First-principles data

crystal, symmetry, case, functional, remark, substitution energy E_sub [eV]
MgAs2, No. 98, "scandium substituting for magnesium (Sc_Mg), site fraction 1/8", PBEsol, -, -0.10
cubic BaNbO3, -, "antimony substituting for niobium (Sb_Nb), site fraction 1/8", PET-OMat-S (machine-learned potential), -, 4.59
LiCd2InTe4, No. 121, "magnesium substituting for indium (Mg_In), site fraction 1/4", mBEEF, doubtful: it includes the strain energy of another functional's geometry, 0.06
Nb3Au, No. 223, "tungsten substituting for niobium (W_Nb), site fraction 1/24", PBEsol, -, 0.63
Ca5AuSi2, No. 69, "sodium substituting for calcium (Na_Ca) (site 2 of 3), site fraction 1/20", r²SCAN, -, 0.95
SrB2F8, No. 12, "silicon substituting for boron (Si_B), site fraction 1/8", HSE06, doubtful: it includes the strain energy of another functional's geometry, 2.35
AgTl3Te2, No. 14, "mercury substituting for thallium (Hg_Tl) (12-fold site), site fraction 1/12", r²SCAN, -, 1.00
Ti3Ga, No. 223, "germanium substituting for gallium (Ge_Ga), site fraction 1/8", vdW-DF3-opt2, doubtful: it includes the strain energy of another functional's geometry, -0.40
NaH4O2I, No. 2, "selenium substituting for iodine (Se_I), site fraction 1/6", HSE06, -, 2.24
anti-CdI2-type Ti2O, P-3m1, "P substituting for O, 1 in 9", r²SCAN, -, 5.08
WMoS2Se2, No. 156, "antimony substituting for selenium (Sb_Se) (next to 3 Mo), site fraction 1/8", r2SCAN+D3(BJ), -, 2.12
AgVO3, No. 15, "tantalum substituting for vanadium (Ta_V), site fraction 1/8", r²SCAN, -, -0.95
Ba3W2O9, R-3c, "Mg substituting for W, 1 in 4", HSE06, -, 9.43
Zr3Ti3SiAs2, No. 157, "bismuth substituting for arsenic (Bi_As), site fraction 1/6", r²SCAN, -, 2.49
NbS3-I, -, "bismuth substituting for niobium (Bi_Nb) (site 1 of 2), site fraction 1/8", r²SCAN, doubtful: it includes the strain energy of another functional's geometry, 3.56
TaRuCoZn, No. 216, "platinum substituting for ruthenium (Pt_Ru), site fraction 1/8", r²SCAN, -, 0.05
Co4Al3Ge, No. 47, "iron substituting for cobalt (Fe_Co) (next to 8 Al), site fraction 1/16", PBEsol, -, 0.29
Y2Sc6O, No. 225, "titanium substituting for yttrium (Ti_Y), site fraction 1/8", PBEsol, -, 0.22
Rb2Zn3S4, No. 72, "antimony substituting for sulfur (Sb_S), site fraction 1/16", LDA, doubtful: it includes the strain energy of another functional's geometry, 3.24
FeHfF6, No. 225, "indium substituting for hafnium (In_Hf), site fraction 1/4", r²SCAN, doubtful: two programs disagree under PBEsol, 4.59
AgInSe2, No. 166, "beryllium substituting for indium (Be_In), site fraction 1/7", PBEsol, -, 0.70
Ta2Co, I4/mcm, "Ti substituting for Ta, 1 in 16", MACE-MPA-0 (machine-learned potential), -, 0.02
CeH2P2O6, -, "Ta substituting for Ce in a sheet, 1 in 4", r²SCAN, -, 0.72
Y2ZnAl, Amm2, "Sn substituting for Zn, 1 in 6", r²SCAN, -, -0.99